## ordered Ga0.125Al0.875N (space group Cm), Re_Ga, chemically ordered alloy
DD-RSH-CAM results
closest rhenium–nitrogen distance, charge state -2: 1.85 Å
displacement of Re from the lattice site in charge state -2: 0.62 Å